{"compound": "Ti-Mo compound TiMo₂", "space_group": "Cmmm", "method": "PET-OMat-S (machine-learned potential)", "ΔHf [eV/atom]": -0.08}
{"compound": "CaMg₂S₃ (calcium magnesium sulfide)", "space_group": "Immm", "method": "evGW0@r²SCAN", "calculated minimum direct energy gap [eV]": 5.006}